Calculated properties

Calculations on Si incorporated on the Ge sublattice in TaGe (P2₁3, No. 198) (1/16 substitution) with MACE-MPA-0 (machine-learned potential) yield a substitution energy of -0.26 eV.

Calculations on TlCaTeI (R3m, No. 160) with rVV10 yield a volume of 37.9 Å3/atom.

When CaSiN2 (orthorhombic, Pbca) is measured, the optical gap is 4.16 eV (powder, diffuse reflection spectrum). With HSE06, we obtain for CaSiN₂ (I4̄2d, No. 122) a theoretical min. direct gap of 5.552 eV and a directional harmonic mean hole mass ⟨1/mh*⟩⁻¹ of 1.220 m0.

Calculations on neutral antisite Bi on the Te sublattice in Bi₂Sr₃S₄Te₂ (R3̄m, No. 166) (33-atom supercell) with HSE06+D3(BJ) yield a theoretical widest band gap in the vicinity of the Fermi level of 1.038 eV and a theoretical energy of the lowest unoccupied state relative to the highest occupied state of 0.000 eV.

With SCAN, we obtain for GaInPAs (Pm, No. 6) a theoretical widest band gap in the vicinity of the Fermi level of 0.541 eV and a theoretical energy of the lowest unoccupied state relative to the highest occupied state of 0.541 eV.

With MS-PBEl, we obtain for the (0001) surface of VAu3 (P63/mmc) (9.2 Å film) (remark: not the ground state; doubtful: it includes the strain energy of another functional's geometry) a γ_surf of 0.91 J m-2.

With r2SCAN, we obtain for Na substituting for Nb in Nb2C (P-3m1) (1 in 18) a lattice parameter a of 3.141 angstrom, a unit-cell parameter c of 4.985 angstrom, an average distance from the dopant site to its 3 nearest neighbors of 2.379 angstrom and a change in average atomic volume of 0.626 %.

Calculations on the (110) surface plane of In₂IrBa (Cmcm, No. 63) (slab thickness = 8.2 Å) with PBEsol yield a DOS near EF (about ±0.2 eV) of 0.773 states/eV per atom.

Calculations on the (100) surface plane of Ni₂YbB₂C (I4/mmm, No. 139) (slab thickness = 6.9 Å) with LDA (remark: doubtful: it includes the strain energy of another functional's geometry) yield a γ_surf of 2.29 J m-2.

With v2-sregTM, we obtain for Zn₃PdY₃Ge₂ (P6̄2m, No. 189) a DOS near EF (about ±0.2 eV) of 0.390 states/eV per atom.

With MACE-MPA-0 (machine-learned potential), we obtain for W₆Ta₅Ti (Immm, No. 71) a bulk elastic modulus of 261 GPa.

Calculations on the (112̄0) surface plane of CaSrF₂ (R3̄m, No. 166) (slab thickness = 12.3 Å) with r2SCAN yield a γ_surf of 0.51 J m-2.